## BeGeN2 [No. 26]
an optimally tuned hybrid (PBE-based) results
tuned share of exact exchange at short range: 25.2 %
spread of the Wannier function that it's tuned on: 1.33 Å²